Within CCSD(T)//PBE0-D3(BJ), the gas-phase reaction Fe(CO)4(CNMe) → Fe(CO)4 + CNMe (CNMe: methyl isocyanide) (remark: a ground state's spin is unsure; a large T1 diagnostic) is found to have a bond dissociation energy at 298 K (as an enthalpy) of 212.7 kJ/mol.